Calculated properties

## La1 Mg2 Pt1 in No. 63
mBEEF results
remark: doubtful: it includes the strain energy of another functional's geometry
formation energy: -0.79 eV per atom

## In3 Te4 in No. 166, cadmium on the indium site (Cd_In) (site 1 of 2), 1-in-12 replacement
HSE06+D3(BJ) results
remark: doubtful: it includes the strain energy of another functional's geometry
substitution energy: 0.00 eV